heavily doped GaAs (F-43m) with 3.12% substitution of As by Se ([Se] = 6.9×10²⁰ cm⁻³), ordered neutral dopants, r2SCAN lattice parameters of the pristine host, site symmetry -43m
functional: DFT (r2SCAN)
remark: not checked against measurements
average bond length around Se: 2.562 angstrom
Se offset from the regular lattice position: 0.00 angstrom
⟨d$_{NN}$⟩ of the replaced atom in the pure host: 2.454 angstrom

InAs (F-43m) with Se on 3.7% of the As sites (6.6×10²⁰ cm⁻³), periodic array of neutral dopants, at the undoped r2SCAN+rVV10 lattice, site symmetry -43m
functional: DFT (r2SCAN)
remark: not checked against measurements
average bond length around Se: 2.736 angstrom
Se offset from the regular lattice position: 0.00 angstrom
⟨d$_{NN}$⟩ of the replaced atom in the pure host: 2.634 angstrom

heavily doped InP (F-43m) with 3.7% substitution of P by Se ([Se] = 7.3×10²⁰ cm⁻³), neutral dopant in a periodic supercell, lattice parameters fixed at undoped r2SCAN+rVV10 values, -43m site symmetry
functional: DFT (r2SCAN)
remark: not checked against measurements
average bond length around Se: 2.700 angstrom
Se offset from the regular lattice position: 0.00 angstrom
⟨d$_{NN}$⟩ of the replaced atom in the pure host: 2.549 angstrom